Simulation summary

harmonic phonons (r2SCAN+U, with PBEsol+U's Born charges) predicts that KCoMn₂O₆ [P3̄1m, trigonal] (element: K) has a root-mean-square displacement of K along one axis at 0 K by r2SCAN+U of 0.0672 Å and a root-mean-square displacement of K along one axis at 298 K by r2SCAN+U of 0.151 Å.